DFT results

| Compound | Symmetry | System | Functional | Remark | Result |
|---|---|---|---|---|---|
| amorphous Si2N2O with 1.7 NH2, 3.4 OH and 3.4 NH per nm² | - | surface N atom (bonded to 2 H and Si, and to C of the adsorbate; donating 2 H bonds to N; 0.6 Å below the adsorbate-free surface's top heavy atom) beside intact adsorbed MeCHO, coverage 0.85 per nm² | r²SCAN ΔSCF on r²SCAN+rVV10 geometries | its lab check passed, but had no case like this; one small patch, and a learned potential made the glass; the surface is metastable, as it has a lower form; at best metastable, as a reacted form is lower | core-level N 1s binding energy (from the vacuum level of the adsorbate-free surface, calibrated to one measured line) 404.82 eV; core-level N 1s binding-energy shift (relative to the substrate's own line) 2.62 eV; initial-state part of the N 1s shift (relative to the substrate's own line) 1.92 eV; final-state (screening) part of the N 1s shift (relative to the substrate's own line) 0.70 eV |
| bare Mo(110) | - | ordered monolayer of the alcohol C10H5F17O (R-OH → RO* + ½ H2, R = 1H,1H,2H,2H-perfluorodecyl), 2.86 molecules per nm², 1 per cell | r²SCAN+rVV10 on rev-vdW-DF2 geometries | this kind of calculation missed its lab check; such changes were mostly too negative | change in work function on coating -0.74 eV |
| MgAl2O4 spinel | Fd-3m, cubic | phosphorus replacing oxygen (P_O) | hybrid DFT (HSE06) | not checked against measurements | zero phonon line (hole capture at charge -1) 3.95 eV; relaxation energy (hole capture at charge -1) 1.19 eV; mean phonon energy (hole capture at charge -1) 77 meV; lower bound on the Huang Rhys factor (hole capture at charge -1) 15.3; classical barrier to nonradiative capture (hole capture at charge -1) 1.61 eV; emission peak if radiative (hole capture at charge -1) 2.76 eV |
| RhSi | P2_13, cubic | B20 structure, (001)[100] shear, other stresses relaxed | RPBE | - | true shear stress (at 1.4% shear strain) 1.27 GPa; true shear stress (at 3.5% shear strain) 3.16 GPa; true shear stress (at 7% shear strain) 6.15 GPa; true shear stress (at 10.5% shear strain) 8.72 GPa; true shear stress (at 14% shear strain) 10.5 GPa; true shear stress (at 15.8% shear strain) 10.8 GPa |
| Pt | Fm-3m, cubic | fully relaxed (110)[1-10] shear deformation | DFT (r2SCAN) | a lower, probably false magnetic state was set aside; past the first instability in r2SCAN | distance between the Pt-Pt neighbours that the load stretches most (at 7% shear strain) 2.845 Å; distance between the Pt-Pt neighbours that the load stretches most (at 10.5% shear strain) 2.880 Å; distance between the Pt-Pt neighbours that the load stretches most (at 14% shear strain) 2.918 Å; distance between the Pt-Pt neighbours that the load stretches most (at 17.5% shear strain) 2.956 Å; distance between the Pt-Pt neighbours that the load stretches most (at 19.2% shear strain) 2.975 Å; distance between the Pt-Pt neighbours that the load stretches most (at 20.1% shear strain) 2.985 Å |
| an S vacancy with added F near the interface of amorphous SiO2 on monolayer MoS2 | - | 1.5 Å into the monolayer MoS2 from interface 1 | HSE06+D3(BJ) | one site in one model; not checked against measurements | binding energy (positive if bound) relative to interstitial F 0.3 Å into the amorphous SiO2 (Fermi level at the VBM of monolayer MoS2) 3.09 eV |
| wurtzite GaN | - | fluorine replacing nitrogen neighboring arsenic replacing nitrogen (F_N–As_N), charge +1, spin 1/2, about C1 symmetry, nucleus: Ga with 2 N at 1.92 Å and 1 As at 2.28 Å, with the most spin | hybrid DFT (HSE06) | this charge is never the stable one; the isotropic part lacks core polarization | isotropic ⁶⁹Ga hyperfine coupling a 1298 MHz; axial ⁶⁹Ga hyperfine coupling b (A∥ = a + 2b) 85.3 MHz |
| lutetium-doped ZrO2 in the polar Pca2_1 phase, Lu on 6.25% of cation sites with compensating V_O on 1.56% of O sites | - | (111) film, 0% biaxial strain, Zr30Lu2O63 SQS cell, homogeneous polarization switching with polar and spacer layers interchanged | HSE06 on r²SCAN+rVV10 geometries | not checked against measurements | switching barrier 33.3 meV per formula unit |
| hexagonal BN | - | boron-site vacancy neighboring a nitrogen-on-boron antisite (V_B–N_B), at the measured lattice, charge +1, spin 1, about C2v symmetry, nucleus: B with 3 N at 1.43 to 1.46 Å, 2.37 Å from the atom with the most spin, mean of 2 alike | hybrid DFT (HSE06) | in a test radical the isotropic part was over 25% off the all-electron value | isotropic ¹¹B hyperfine coupling a -0.69 MHz; axial ¹¹B hyperfine coupling b (A∥ = a + 2b) 1.08 MHz |
| elementary step SiH4* → SiH3* + H* on the Si termination of TaSi2(10-12) at 7.9 nm⁻² Br precoverage | - | cell cross-section 1.53 nm^2 | harmonic transition-state theory on RPBE//rev-vdW-DF2 | the surface itself rearranges; an adsorbed state may be short-lived; the layer has a lower arrangement that the search missed; the layer rearranges into a higher form than its reference, and a lower one may exist; may include a further rebuilding of the surface; getting through the layer probably has a higher barrier | log10 of the backward rate constant in s⁻¹ (300 °C, per site at unit coverages) 8.3 |
| gas-phase dissociation MnCp(CO)(CNMe) → MnCp(CNMe) + CO | - | CNMe: methyl isocyanide | B2GP-PLYP-D3(BJ)//ωB97X-D3(BJ) | not checked against measurements; a ground state's spin is unsure; spin-contaminated | bond dissociation energy at 0 K 0.89 eV |
| aqueous cleavage of the Si-O bond of Si(OH)3-OB(OH)3⁻ (a cluster model of borosilicate glass) by OH⁻ with N(CH3)4⁺ | - | 1 M pre-complexed etchant, +3 explicit H2O, associative route | LC-ωPBE-D3(BJ)/SMD//B3LYP-D4 | this method missed its lab check; the change with temperature is unreliable | log10 of the Eyring rate per bond in s⁻¹ (80 °C, 1 mol/L of preassociated etchant) 2.2 |
| 4H-SiC | P63mc | P on C's site next to Ti on Si's site, 4H polytype, charge 0, spin 1/2, on the quasi-cubic site of C and the quasi-cubic site of Si, about Cs symmetry | hybrid DFT (HSE06) | not fully relaxed | net spin on all the C atoms 0.12 electrons; net spin on all the P atoms 0.02 electrons; net spin on all the Si atoms 0.14 electrons; net spin on all the Ti atoms 0.72 electrons |
| the reaction Al(C2H5)2Cl* → Al(C2H5)Cl* + C2H5* on Al-terminated D023-ZrAl3(110) | - | - | harmonic transition-state theory on rev-vdW-DF2 | this method missed its lab check on barriers; no saddle was found on the path | log10 of the forward rate constant in s⁻¹ (200 °C) 12.9; log10 of the forward rate constant in s⁻¹ (300 °C) 13.0; log10 of the forward rate constant in s⁻¹ (400 °C) 13.0; log10 of the backward rate constant in s⁻¹ (300 °C, per site at unit coverages) 11.5; log10 of the reaction probability per collision from the gas (300 °C) 0.0 |
| Si vacancy with 3 N in place of 3 C beside it near the interface of nitrided SiO2 on the polar faces of 4H-SiC | - | interface 1 of nitrided SiO2 on Si-face 4H-SiC (0001), 3.2 Å into the 4H-SiC | hybrid DFT (HSE06) | one site in one model; this method missed its lab check | isotropic C-13 hyperfine coupling of the atom with the most spin (charge state 0) 62.7 MHz |
| ScAl | Pm-3m | interstitial He, most stable site, He next to 2 Sc, He taken from He gas | PBEsol on rescaled r²SCAN geometries | not checked against measurements | solution energy (without zero-point energy) 2.76 eV; solution energy (with zero-point energy from r2SCAN) 2.87 eV |